PdNiAuIn in Pmmm, -3% biaxial strain in the (001) plane, other dimensions held; DFT-HSE06; lowest Γ-point phonon frequency excluding acoustic modes (imaginary reported as negative): 102.1 1/cm
InGa₂AlP₄ in I4̄2m; DFT-HSE06; lowest Γ-point phonon frequency excluding acoustic modes (imaginary reported as negative): 95.34 1/cm
GaAl3As3Sb in Cm, -0.5% biaxial strain in the (100) plane; DFT-HSE06; lowest Γ-point phonon frequency excluding acoustic modes (imaginary reported as negative): 61.02 1/cm
CdAs₂ (cadmium diarsenide) in I4₁22, -1.6% uniaxial strain along [001]; DFT-r2SCAN; lowest Γ-point phonon frequency excluding acoustic modes (imaginary reported as negative): 50.71 1/cm
SrTiPt2Al in I-4m2; PET-MAD-S 1.6 (machine-learned potential); lowest Γ-point phonon frequency excluding acoustic modes (imaginary reported as negative): 105.3 1/cm
In₈NP₇ in P4̄m2; GFN1-xTB (tight binding); lowest Γ-point phonon frequency excluding acoustic modes (imaginary reported as negative): 52.68 1/cm
Zn₂Zr₃O₈ in C2/m; rigid-ion Morse (force field); lowest Γ-point phonon frequency excluding acoustic modes (imaginary reported as negative): 99.89 1/cm
AgBC4N4 in P-43m; DFT-r2SCAN; lowest Γ-point phonon frequency excluding acoustic modes (imaginary reported as negative): 38.13 1/cm; mean high-frequency relative permittivity: 2.436; static refractive index n(0) averaged over directions: 1.561; signed birefringence (nε − nω): 0.000